compound	symmetry	system	functional	calculated E_gap [eV]	experimental value
YSc2GaN4	Cm	-	PBE	0.64	-
PbHgSe2	R-3m	at 1 GPa	PBEsol	0.00	-
In2AlNAs2	P3m1	at 4.5 GPa	PBEsol	0.00	-
InGaP2	P3m1	-	PBE	0.68	InGaP2 (phase not stated): band gap 1.8 eV
SrAg2Hg	Cmcm	+1.2% axial strain in the [001] direction	LDA	0.00	-
Pb2HfTiO6	R3m	-	rev-vdW-DF2	2.57	-
Si7C	P-43m	-4.5% biaxial strain in the (001) plane, other dimensions held	r2SCAN	0.00	-
TiV2MoN4	P3m1	P3m1 order with 4% unlike pairs	PBE	0.00	-
BaSrAu10	P6/mmm	+0.8% uniaxial strain along [0001]	PBEsol+D3(BJ)	0.00	-
Fe7Pt8Ni	Cmmm	under 4 GPa pressure	LDA (VWN)	0.00	-
LuScO3	P3m1	-	HSE06	5.41	-
KLiSe	P4/nmm	+1.6% uniaxial strain along [100], other dimensions held	GW (G0W0 from PBE)	4.18	-
OsFe3B8	Amm2	-	LDA	0.00	-
SrBaHfZrO6	P4/mmm	-	HSE03	4.59	-
CuPt-ordered Ga2PAs	-	-	GW (G0W0 from PBE)	1.53	GaP0.5As0.5 (alloy, F-43m): band gap 2.05 eV
CsScI4	Cmmm	-	TPSS	1.77	-